Calculations on HfZrO4 (P21) with DFT-PBE (remark: doubtful: it includes the strain energy of another functional's geometry) yield a ΔHf of -3.51 eV per atom.

Calculations on trigonal CdGe2SiTe5 (P3m1, No. 156) (-0.8% biaxial strain in the (0001) plane) with r2SCAN+rVV10 yield a D(E) averaged from about 0.2 eV below to about 0.2 eV above EF of 0.530 states/eV per atom.

Calculations on rhombohedral tin zinc oxide SnZnO2 (R3m, No. 160) with DFT-PBE (remark: without LO-TO splitting) yield a highest Γ-point phonon frequency of 486 cm-1.

Calculations on cubic lithium hydride LiH (Fm-3m, No. 225) (-1% uniaxial strain along [111]) with DFT-PBE yield a static dielectric constant ε0 of 14.6. In the lab, unstrained LiH (Fm-3m) shows a static permittivity of 13.2 (298 K, lithium-6 isotope).

Calculations on GeSi3 (P-4m2) (+3% biaxial strain in the (100) plane) with Tersoff (force field) yield a mean atomic volume of 21.5 Å³/atom.

With DFT-PBEsol, we obtain for hexagonal ordered FeGe0.5Si0.5 (P-6m2, No. 187) (+1% biaxial strain in the (0001) plane) a D(E) averaged from about 0.4 eV below to about 0.4 eV above EF of 0.819 states/eV per atom, a spin polarisation of the electronic states near the Fermi level of -58.56 %, a maximum atom-resolved spin moment of 1.161 Bohr magnetons, a ΔE vs. the undeformed cell of 3.501 meV/atom and a mean biaxial stress (tension positive) of 4.066 GPa.

With DFT-PBEsol, we obtain for 2H-MnBaO3 (P6_3/mmc, No. 194) (+0.75% biaxial strain in the (0001) plane) a strain component in the direction normal to (0001) of -0.141 %.

With PET-OMat-S (machine-learned potential), we obtain for tetragonal Sn2Cs2Cl3Br3 (P-4m2, No. 115) a ΔHf of -1.49 eV per atom.

Calculations on monoclinic ordered Zr0.25Hf0.75O2 (Cm, No. 8) with DFT-PBEsol yield a mean distance d_avg of the 6 nearest atoms from the Hf site of 2.072 Å.

Calculations on In2PSb (R3m) with PET-OMat-S (machine-learned potential) yield a mean atomic volume of 31.4 Å³/atom.

Calculations on Hg3SSeTe (P3m1) (on the lattice of Cd3SSeTe) with DFT-PBE yield an average distance from each atom to its closest neighbor of 2.660 Å and a mean distance d_avg of the 4 nearest atoms from the Hg site of 2.712 Å.

With DFT-PBEsol, we obtain for hexagonal zinc selenide ZnSe (P6_3mc, No. 186) (on the lattice of ZnS) a lowest zone-center optical phonon frequency (negative if imaginary) of 21.73 cm-1.

Calculations on Zn4OsN4 (P-43m) with LAK yield a D(E) averaged from about 0.2 eV below to about 0.2 eV above EF of 0.336 states/eV per atom.

With GW (G0W0 from PBE), we obtain for rutile (TiO2) (-2% biaxial strain in the (001) plane) a calculated Eg (direct) of 3.224 eV. As measured, unstrained TiO2 (rutile, P42/mnm) has a smallest direct gap of 3.2 eV.

Calculations on rhombohedral Bi2SSeTe (R3m, No. 160) (+1% biaxial strain in the (0001) plane, other dimensions held) with PBE+D3(BJ) yield a calculated bandgap energy of 0.23 eV.

With SevenNet-l3i5+D3(BJ) (machine-learned potential), we obtain for monoclinic indium aluminum oxide InAlO3 (Cm, No. 8) (remark: without LO-TO splitting) a highest Γ-point phonon frequency of 759 cm-1.

With DFT-PBE, we obtain for orthorhombic hafnium vanadium silicide HfVSi4 (Amm2, No. 38) (at 5 GPa) an a of 3.581 Å, a b of 3.534 Å, a lattice parameter c of 13.54 Å, a mass per unit volume of 6.627 g/cm3, an average distance from each atom to its closest neighbor of 2.500 Å and a min. V–1NN distance of 2.554 Å.

With SevenNet-l3i5 (machine-learned potential), we obtain for cubic iridium silicide Ir3Si (Pm-3m, No. 221) an isotropic shear modulus μ (Hill approximation) of 92.03 GPa, a Young's modulus E in the Hill approximation of 253.6 GPa, a C11 of 437.6 GPa, a C12 of 299.6 GPa, a C44 of 111.6 GPa and a Voigt-Reuss-Hill Poisson ratio ν_VRH of 0.378.

Calculations on an ultrathin sheet of tin platinum selenide SnPtSe4 (+0.5% biaxial strain in its plane) with DFT-PBEsol yield an ionization energy of 5.48 eV.

With PET-OMat-S (machine-learned potential), we obtain for rhombohedral Hg4MgS4Se (R3m, No. 160) a C44 of 14.21 GPa, a Voigt-Reuss-Hill Poisson ratio ν_VRH of 0.348, a polycrystalline longitudinal elastic wave velocity vl of 3.308 km/s, an isotropic aggregate VS of 1.596 km/s and a Debye temperature from elastic wave velocities of 178.3 K.

With MACE-MPA-0 (machine-learned potential), we obtain for hexagonal intermetallic AuCo4In3 (P-6m2, No. 187) (at 2.5 GPa) a mean atomic volume of 17.0 Å³/atom.

With GW (G0W0 from LDA), we obtain for wurtzite LiCl (-2.4% biaxial strain in the (0001) plane, other dimensions held) a calculated Eg (direct) of 9.095 eV. As measured, unstrained LiCl (Fm-3m) has a band gap of 9.33 eV.

With PBE+rVV10L, we obtain for cubic intermetallic CdSrHg2 (Fm-3m, No. 225) a mean atomic volume of 26.4 Å³/atom.

Calculations on cubic GaMn3 (Fm-3m, No. 225) (+0.5% biaxial strain in the (001) plane) with DFT-PBE (remark: not the ground state) yield a net magnetization of 0.98 Bohr magnetons per atom. In the lab, GaMn3 (cubic D0_3, Fm-3m) shows a saturation moment per atom of 0.133 μB (film, 300 K, on V-buffered MgO, possible atomic disorder).